formula  space group  case  method  remark  result
Sc₄PtZn₂Ga  R-3m, #166  neutral Sc antisite on the Zn site (Sc_Zn), 32-atom supercell, elemental reference states  HSE06  doubtful: it includes the strain energy of another functional's geometry  ΔEf 1.53 eV
MgSc₂Zn  P4mm, #99  neutral vacant Mg site (Va_Mg), 32-atom simulation cell  r2SCAN  -  average displacement of first-nearest-neighbor atoms away from the defect site -0.037 Å; maximum host-atom displacement Δr_max 0.207 Å